Computed values

PBE+D3(BJ) run on Al2NAs [P3m1], at the lattice parameters of Al2NP finished: mean distance to the nearest neighbour = 2.119 Å, mean distance from the As site to its first shell of neighbours = 2.357 Å